1. c-elemental silicon, B(Si)-Au(Si), charge 0, Cs but nearly C3v symmetry, local vibrational mode: the 2nd highest of 2: RPBE at r²SCAN's lattice (remark: the ground state's spin is unsure; another spin is lower in r2SCAN) harmonic wavenumber for a supercell of 64 lattice sites with single-k-point sampling 640 cm⁻¹
2. low quartz (silicon(IV) oxide), Va(O)-B(Si), charge 0, C1 symmetry, local vibrational mode: the 4th highest of 4, in a phonon gap: r²SCAN (remark: its lab check passed, but had no case like this; may lie within the host's longitudinal optical band) vibrational frequency in the harmonic approximation 897 cm⁻¹, harmonic vibrational frequency with the defect's ¹¹B replaced by ¹⁰B 904 cm⁻¹